DFT results

With RPBE on r2SCAN geometries, we obtain for one impact of a neutral 50 eV Ar atom on rearranged configuration of F- and NH-bearing amorphous Si3N4 (incident at 55° from the normal, on a line that passes 0.90 Å from H 0.7 Å above the top and 0.89 Å from N at the top, slab at 0 K, at the moment of the greatest force on the projectile) (remark: not checked against measurements; one trajectory, not a mean; a learned potential made the glass) a potential energy (relative to the slab at rest and the projectile far away) of 14.44 eV. Calculations on one impact of a neutral 75 eV Ar atom on Si(100)-2×1 fully covered by F-Si-Si-F dimers (straight down the normal, aimed 1.31 Å off the Si atom sitting 2.5 Å below the top and 0.63 Å off the Si atom sitting 3.9 Å below the top, slab at 0 K, at the point of strongest force on the projectile) with r2SCAN+rVV10 on r2SCAN geometries (remark: not checked against measurements; one trajectory, not a mean) yield a potential energy (relative to the slab at rest and the projectile far away) of 32.75 eV. With PBEsol on r2SCAN geometries, we obtain for one impact of a neutral 50 eV Ar atom on dimerized Si0.5Ge0.5(100) (2×1) with one Cl adsorbed on every dimer atom (normal incidence, aimed 0.1 Å from the highest Si atom, on a line passing 0.64 Å from an Cl 1.9 Å above the top and 0.10 Å from an Si at the top, slab at 0 K, at the moment of greatest force on the projectile) (remark: not checked against measurements; one trajectory, not a mean) a potential energy (relative to the slab at rest and the projectile far away) of 19.59 eV.